DFT results

## fluorinated wurtzite-phase ZnO(10-10) carrying 11.9 F/nm², surface Zn atom (bonded to 2 O and 2 F, and to O of the adsorbate; 2.6 Å below the adsorbate-free surface's top heavy atom) beside reacted acetylacetone (enol) (split into C5H7O2 (on Zn) and H (on O)), adsorbed at an areal density of 0.75/nm²
HSE06 ΔSCF on r2SCAN+rVV10 geometries results
remark: its lab check passed, but had no case like this; the surface is metastable, as it has a lower form; other products may be lower
Zn 2p3/2 CLS relative to the substrate component: 0.69 eV